DFT results

Within r2SCAN, intermetallic Sr2YAg2 (P4/mbm, #127) is found to have a shear modulus of 14.5 GPa, an elastic modulus of 38.2 GPa, a transverse contraction ratio of 0.32, a volumetric mass density of 5.07 g/cm3, a hydrostatic bulk modulus of 35.4 GPa and a universal anisotropy factor AU of 0.46.

magnesium rhodium carbide (MgRh3C) (Pm-3m, #221) was studied in r2SCAN, where its volume-normalized absorption cross section of a small nanosphere in water (400–700 nm) equals 14 μm²/μm³ and its volume-normalized absorption cross section of a small nanosphere in water (700–1350 nm) equals 4.1 μm²/μm³.

Within r2SCAN+rVV10, rubidium lithium ruthenium chloride (RbLi2RuCl8) (P-1, #2) is found to have an E_above_hull of 88 meV atom⁻¹, an E_coh of 3.18 eV atom⁻¹ and a volumetric mass density of 2.63 g/cm3.

Within r2SCAN+rVV10, silver zinc chloride (AgZn2Cl5) (Cmcm, #63) is found to have a per-atom electron population of the occupied Ag(4d) states of 9.9, an occupied Ag 4d band centre relative to the VBM of -1.40 eV, a per-atom electron population of the occupied Zn(3d) states of 10, an occupied Zn 3d band centre relative to the VBM of -5.62 eV, a per-atom electron population of the occupied Cl(3p) states of 5.6 and an occupied Cl 3p band centre relative to the VBM of -2.24 eV.

intermetallic AgAu5Al2 (Immm, #71) was studied in r2SCAN, where its minimum Au–Al interatomic distance equals 2.52 Å and its minimum Ag–Au interatomic distance equals 3.01 Å.

Ca5Cr3O12Cl (P63, #173) was studied in HSE06, where its calculated minimum direct energy gap equals 2.38 eV.

Within r2SCAN, Pb2Cu(AsO4)2 (C2/m, #12) is found to have a valence-band hole effective mass at an angle of 4° to a of 4.3 m₀, an effective mass of holes in the b direction of 5.1 m₀ and an effective mass of holes at 4° to the ab-plane normal of 19 m₀.

Within r2SCAN+rVV10, bismuth antimonide (BiSb3) (R-3m, #166) is found to have a real part ε1 of the complex permittivity for 633 nm light of -2.7 and an imaginary part of the relative permittivity at 633 nm of 46.